Crystal	Symmetry	Case	Functional	a [Å]	Unit-cell parameter b [Å]	Cell parameter along the c axis [Å]	avg. dopant–NN distance [Å]	Change in average atomic volume [%]
Ga4NiSc	P2_1/m	substitutional Pb on the Ga site (Pb_Ga) (2-fold site), substituted fraction x = 1/16	r²SCAN	4.015	6.609	7.640	2.526	3.333